Simulation summary

[WC] Sn7Pd4Sr3 (#2): density of states within about 0.4 eV of the Fermi energy = 0.450 states/eV per atom